Computed values

## 2H-WSe₂, interstitial silver atom
HSE06 hybrid DFT results
distance from the Ag atom to its nearest neighbour, Se (charge +1): 2.64 Å
distance from the Ag atom to its nearest neighbour, Se (charge 0): 2.64 Å